First-principles data

* the gas-phase dissociative electron attachment e⁻ + SF5 → SF4 + F⁻: B2GP-PLYP-D3(BJ)//ωB97X-D3(BJ) (remark: not checked against measurements) thermodynamic threshold energy at 0 K -1.74 eV
* the gas-phase dissociative electron attachment e⁻ + CH2FCH2 → CH2F + CH2⁻, parent molecule: 2-fluoroethyl radical: PBE0-D3(BJ)//ωB97X-D3(BJ) (remark: not checked against measurements) thermodynamic threshold energy at 0 K 3.70 eV
* Hf(NH3)⁺ + Cl + 2e⁻ channel in electron ionization of gaseous HfCl(NH3): B2GP-PLYP-D3(BJ)//ωB97X-D3(BJ) (remark: not checked against measurements; spin-contaminated) thermodynamic threshold energy at 0 K 10.94 eV
* the gas-phase ion-pair formation e⁻ + SnO(OH)2 → SnO(OH)⁺ (rearranged) + OH⁻ + e⁻: PBE0-D3(BJ)//ωB97X-D3(BJ) (remark: not checked against measurements) thermodynamic threshold energy at 0 K 10.00 eV
* dissociative attachment process e + CF3CF=CHF → F⁻ + CF3CCHF in the gas phase, parent molecule: (Z)-1,2,3,3,3-pentafluoropropene: ωB97M-V//ωB97X-D3(BJ) (remark: not checked against measurements) thermodynamic threshold energy at 0 K 1.93 eV
* the gas-phase dissociative ionization e⁻ + Hf(SiMe3)(OMe)3 → Hf(OMe)3⁺ + SiMe3 + 2 e⁻: ωB97M-V//ωB97X-D3(BJ) (remark: not checked against measurements) thermodynamic threshold energy at 0 K 8.81 eV
* gas-phase dissociative ionization e⁻ + TeH(tBu) → Te(tBu)⁺ + H + 2 e⁻: ωB97M-V//ωB97X-D3(BJ) (remark: not checked against measurements) thermodynamic threshold energy at 0 K 10.68 eV
* gas-phase dissociative ionization e⁻ + SnCl2(py) → SnCl(py)⁺ + Cl + 2 e⁻, py: pyridine: B2GP-PLYP-D3(BJ)//ωB97X-D3(BJ) (remark: not checked against measurements) thermodynamic threshold energy at 0 K 9.76 eV
* gas-phase DEA pathway of Rh(CO)(PF3) with Rh(CO)⁻ as the ionic fragment and PF3 as the neutral fragment: B2GP-PLYP-D3(BJ)//ωB97X-D3(BJ) (remark: not checked against measurements) thermodynamic threshold energy at 0 K 0.05 eV
* gas-phase dissociative ionization e⁻ + Ti(OEt)2 → Ti(OEt)⁺ + OEt + 2 e⁻: PBE0-D3(BJ)//ωB97X-D3(BJ) (remark: not checked against measurements; a structure keeps a stray imaginary mode) thermodynamic threshold energy at 0 K 10.76 eV
* dissociative attachment of an electron to an isolated Fe(OH) molecule yielding OH⁻ and atomic Fe: PBE0-D3(BJ)//ωB97X-D3(BJ) (remark: not checked against measurements; a ground state's spin is unsure) thermodynamic threshold energy at 0 K 1.93 eV
* gas-phase dissociative ionization e⁻ + Mo(CO)2(PMe3) → Mo(CO)(PMe3)⁺ + CO + 2 e⁻: B2GP-PLYP-D3(BJ)//ωB97X-D3(BJ) (remark: not checked against measurements) thermodynamic threshold energy at 0 K 8.60 eV
* gas-phase DEA pathway of SiH2(NH2)2 with SiH2(NH2)⁻ as the ionic fragment and NH2 as the neutral fragment: r2SCAN-D4//ωB97X-D3(BJ) (remark: not checked against measurements) thermodynamic threshold energy at 0 K 3.44 eV
* the gas-phase dissociative electron attachment e⁻ + SiHClBrI → SiHBrI⁻ + Cl: B2GP-PLYP-D3(BJ)//ωB97X-D3(BJ) (remark: not checked against measurements) thermodynamic threshold energy at 0 K 1.88 eV
* gas-phase dissociative ionization e⁻ + Ni(CO)(PMe3) → Ni(PMe3)⁺ + CO + 2 e⁻: B2GP-PLYP-D3(BJ)//ωB97X-D3(BJ) (remark: not checked against measurements; the double hybrid and the other functionals disagree) thermodynamic threshold energy at 0 K 9.16 eV
* gas-phase ion-pair formation e⁻ + MoCl4(NCMe) → MoCl3(NCMe)⁺ + Cl⁻ + e⁻, NCMe: acetonitrile: r2SCAN-D4//ωB97X-D3(BJ) (remark: not checked against measurements) thermodynamic threshold energy at 0 K 6.75 eV
* the gas-phase dissociative ionization e⁻ + Al(OAc) → Al + OAc⁺ (rearranged) + 2 e⁻: ωB97M-V//ωB97X-D3(BJ) (remark: not checked against measurements) thermodynamic threshold energy at 0 K 13.12 eV
* gas-phase dissociative electron attachment e⁻ + InCl2(OEt) → InCl(OEt)⁻ + Cl: PBE0-D3(BJ)//ωB97X-D3(BJ) (remark: not checked against measurements) thermodynamic threshold energy at 0 K 0.76 eV
* the gas-phase ion-pair formation e⁻ + Ga(allyl)Me → Ga(allyl)⁺ + CH3⁻ + e⁻: ωB97M-V//ωB97X-D3(BJ) (remark: not checked against measurements) thermodynamic threshold energy at 0 K 8.35 eV
* dissociation of an isolated RuH2F molecule into RuHF and H⁻ upon capture of a free electron: PBE0-D3(BJ)//ωB97X-D3(BJ) (remark: not checked against measurements; a species has a lower, rearranged form; a ground state's spin is unsure) thermodynamic threshold energy at 0 K 1.68 eV
* the gas-phase dissociative ionization e⁻ + GaCl(NH2)2 → GaCl(NH2) + NH2⁺ + 2 e⁻: CCSD(T)//ωB97X-D3(BJ) (remark: not checked against measurements) thermodynamic threshold energy at 0 K 14.97 eV
* the gas-phase dissociative ionization e⁻ + SiH2(NEtMe) → SiH(NEtMe) + H⁺ + 2 e⁻: PBE0-D3(BJ)//ωB97X-D3(BJ) (remark: not checked against measurements) thermodynamic threshold energy at 0 K 15.86 eV
* the gas-phase dissociative electron attachment e⁻ + SiMe(NMe2)3 → SiMe(NMe2)2 + NMe2⁻: r2SCAN-D4//ωB97X-D3(BJ) (remark: not checked against measurements) thermodynamic threshold energy at 0 K 3.39 eV
* gas-phase dissociative ionization e⁻ + TeEtF → TeF⁺ + C2H5 + 2 e⁻: B2GP-PLYP-D3(BJ)//ωB97X-D3(BJ) (remark: not checked against measurements) thermodynamic threshold energy at 0 K 11.30 eV